First-principles data

[r2SCAN+rVV10] hydroxylated α-cristobalite SiO2(101) (single silanols, 4.9 OH/nm²), C atom (in C12H15HfO; bonded to 3 H and C; one of 2 alike) of the adsorbed product of the step O-Hf(MeCp)2(OMe)* + H2O + H2O → O-Hf(MeCp)2(OH)* + MeOH + H2O (earlier: Hf(MeCp)2Me(OMe) binds at O-H and loses Me as CH4), θ = 0.61 nm⁻² (remark: the product may have lower forms): C-H bond distance = 1.09 Å, C–C bond length = 1.49 Å, height relative to the topmost heavy atom of the surface before adsorption = 2.7 Å